Simulation summary

1. Ga1 Mg1 Sc1 in P31m, #157, gallium-site cadmium (next to 6 Mg and 3 Sc), substituted fraction x = 1/9: PBEsol substitution energy 0.66 eV
2. ordered YAs0.5Sb0.5 in R-3m, #166, yttrium-site lead, substituted fraction x = 1/14: HSE06 (remark: doubtful: it includes the strain energy of another functional's geometry) substitution energy 4.02 eV